At the DD-PBE0 on HSE06 geometries level, an As vacancy next to a Si-on-Ga substitution in zinc blende AsGa [F-43m] (charge +1, spin 1/2, about Cs symmetry, nucleus: Ga with 3 As at 2.49 to 2.59 Å, 3.73 Å from the atom with the most spin, mean of 2 alike) (remark: this charge is never the stable one; the isotropic part lacks core polarization) shows an isotropic hf interaction constant a of ⁶⁹Ga of 254 MHz and a ⁶⁹Ga anisotropic hyperfine parameter b (A∥ = a + 2b) of 8.29 MHz.